Calculated properties

compound & space group & system & method & remark & isotropic hyperfine parameter a for zirconium-91 [MHz] \\
\hline
monoclinic zirconia & - & Ba$_\text{Zr}$, charge -1, spin 1/2, about C1 symmetry, nucleus: Zr with 7 O at 1.99 to 2.36 Å, 2.29 Å from the atom with the most spin & HSE06 hybrid DFT & this charge is never the stable one; the isotropic part is numerically unsure by about 3 MHz; the isotropic part lacks core polarization & 12.9 \\
HfZrO4 & Pc & C on O's site next to Mg on Hf's site, polar orthorhombic phase, Hf and Zr in alternate (001) planes, charge +1, spin 1/2, on the O site with 2 Hf and 1 Zr at a mean 2.11 Å, about C1 symmetry, nucleus: Zr with 7 O at 2.10 to 2.30 Å, 2.98 Å from the atom with the most spin & r²SCAN on HSE06 geometries & this charge is never the stable one; the isotropic part is numerically unsure by about 3 MHz; the isotropic part lacks core polarization; in a test radical the isotropic part was over 25% off the all-electron value & -18.8 \\